{"compound": "CsLu2F7", "space_group": "Cmmm, orthorhombic", "system": "gap: own, wavelength: 165, thickness: 500", "method": "DFT (r2SCAN)", "birefringence at 165 nm": 0.007, "Abbe coefficient": 74.4}